Crystal & Space group & Case & Theory & Electronic density of states near the Fermi level (within about 0.2 eV) [states/eV per atom] \\
\hline
WReSe$_{4}$ & Cm, No. 8 & 2D sheet, 3-layer & PBE+rVV10L & 0.382 \\
TaGe$_{2}$ & - & (0001)-oriented slab, ~9 Å thick & GGA-PBE & 0.806 \\